DFT results

monoclinic In3Ga2AlAs6 (space group Pm), neutral V(In) defect (site 1 of 3), 24-atom supercell, referenced to the pure elements | rev-vdW-DF2 (remark: doubtful: it includes the strain energy of another functional's geometry) | energy of formation: 2.27 eV
monoclinic La6SiGe2Se3 (space group C2/m), neutral V(Ge) defect, 36-atom supercell, referenced to the pure elements | r2SCAN | energy of formation: 2.01 eV